Calculated properties

| compound | system | theory | mean bond length from Ni to HS [Å] | mean Ni–O(aqua) distance [angstrom] | hydrogen-bond number N$_{HB}$ (donor: solute, acceptor: outer waters) | no. of H-bonds accepted from outer H₂O |
|---|---|---|---|---|---|---|
| [Ni(HS)(H$_2$O)$_5$]+ (solvent: water) | octahedral, triplet; ligand, in any protonation state: sulfide | B3LYP-D4/C-PCM with 12 explicit outer waters | 2.445 | 2.120 | 9 | 4 |